Compound; Symmetry; Case; Functional; Nearest-neighbour distance dNN of V (neighbour: Se), charge 0 [Å]; Displacement of V from the lattice site in charge state 0 [Å]; Nearest-neighbour distance dNN of V (neighbour: Se), charge -1 [Å]; Displacement of V from the lattice site in charge state -1 [Å]
As2Se3; C2/m; vanadium (V, which isn't a vacancy) on As's site, on the 4i site with 6 Se neighbours at a mean 2.68 Å; DFT-HSE06; 2.56; 0.17; 2.62; 0.17